Crystal & Space group & System & Functional & Remark & Result \\
\hline
IrAl & Pm-3m & $\mathrm{Sc_{Ir}}$ defect & RPBE on r2SCAN geometries & not checked against measurements; may not be converged with the cell's size & solution energy (against bulk Sc and bulk Ir) 1.66 eV \\
Ti2N & P42/mnm & interstitial Fe & RPBE on r2SCAN geometries & not checked against measurements & solution energy (against bulk Fe) 3.30 eV \\
TaB$_2$ & P6/mmm & $\mathrm{Ge_{B}}$ defect & PBEsol on r2SCAN geometries & not checked against measurements & solution energy (against bulk Ge and bulk B) 5.18 eV \\
an extra Ir atom in amorphous ZnSnO3 & - & charge +3, Fermi level at mid-gap, mean over cells' lowest sites & HSE06 on r2SCAN geometries & not checked against measurements; a learned potential made the glass & solution energy (against a free Ir atom) -6.93 eV \\
MoN & Pnma & $\mathrm{B_{i}}$ defect, B replaces N and the displaced N goes off-lattice (lowest-energy site), 1 N neighbours, vs. α-rhombohedral B & DFT-r2SCAN & not checked against measurements; the defect's cell may have distorted, which slightly raises its energy & solution energy (without zero-point energy) 3.38 eV \\
NiAl & Pm-3m & Os on Al's site, rich limits set by the pure elements or spontaneous vacancies, ignoring other compounds & DFT-r2SCAN & not checked against measurements & solution energy (Ni-rich, Os from bulk Os) 1.33 eV; solution energy (Al-rich, Os from bulk Os) 2.38 eV \\
amorphous phase of TiSi$_2$O$_6$ & - & one N2 molecule, lowest-energy interstitial site of one cell, centre 3.01 Å from the nearest pristine host atom, shortest contact with the host N···O 2.95 Å & PBE0-D3(BJ) on r2SCAN+rVV10 geometries & not checked against measurements; a learned potential made the glass & solution energy (from the free gas, negative if bound) -0.28 eV \\
Mo$_2$C & Pbcn & $\mathrm{Rh_{Mo}}$ defect, element-rich limits at μ$_i$ = μ$_i$(pure element) or where a vacancy formation energy reaches zero, other compounds neglected & PBEsol on r2SCAN geometries & not checked against measurements & solution energy (Mo-rich, Rh from bulk Rh) 0.99 eV; solution energy (C-rich, Rh from bulk Rh) 0.68 eV \\